Within PBEsol, MnCo3Ga4 (P4/mmm) is found to have a current weighted mean free path at 300 K of 22 nm and a currents spin polarisation towards the majority of 40 %.
VO2(B) was studied in PBEsol, where its current weighted mean free path at 300 K equals 0.99 nm and its currents spin polarisation towards the majority equals 100 %.
Within PBEsol, YMn6Sn6 (P6/mmm) is found to have a current weighted mean free path at 300 K of 18 nm and a currents spin polarisation towards the majority of 60 %.
Ni3Pt (Pmmm) was studied in PBEsol, where its current weighted mean free path at 300 K equals 38 nm and its currents spin polarisation towards the majority equals 73 %.
Within PBEsol, EuMgPd (Pnma) is found to have a current weighted mean free path at 300 K of 13 nm and a currents spin polarisation towards the majority of -21 %.
Within PBEsol, Mn2RhPt (I4/mmm) is found to have a current weighted mean free path at 300 K of 5.3 nm and a size of the currents spin polarisation of 0.0 %.
Within PBEsol, CrB-type MnB is found to have a current weighted mean free path at 300 K of 5.2 nm and a currents spin polarisation towards the majority of -2 %.
Heusler Co2MnSi (Fm-3m) was studied in PBEsol, where its current weighted mean free path at 300 K equals 13 nm and its currents spin polarisation towards the majority equals 100 %.
Within PBEsol, antiperovskite Fe3RhN is found to have a current weighted mean free path at 300 K of 2.9 nm and a currents spin polarisation towards the majority of 39 %.
Within PBEsol, Co8N (Fm-3m) is found to have a current weighted mean free path at 300 K of 6.1 nm and a currents spin polarisation towards the majority of 12 %.
Within PBEsol, UFe4Al8 (I4/mmm) is found to have a current weighted mean free path at 300 K of 5.5 nm and a currents spin polarisation towards the majority of -46 %.
Within PBEsol, alpha-Fe is found to have a current weighted mean free path at 300 K of 11 nm and a currents spin polarisation towards the majority of 21 %.
Ba3Sc2Cr2As2O5 (I4/mmm) was studied in PBEsol, where its current weighted mean free path at 300 K equals 1.4 nm and its size of the currents spin polarisation equals 0.0 %.
Within PBEsol, CoPd (Cmcm) is found to have a current weighted mean free path at 300 K of 51 nm and a currents spin polarisation towards the majority of 94 %.
Within PBEsol, MnPt3 (I4/mmm) is found to have a current weighted mean free path at 300 K of 8.1 nm and a size of the currents spin polarisation of 0.0 %.
Within PBEsol, BaCr2As2 (I4/mmm) is found to have a current weighted mean free path at 300 K of 3.1 nm and a size of the currents spin polarisation of 0.0 %.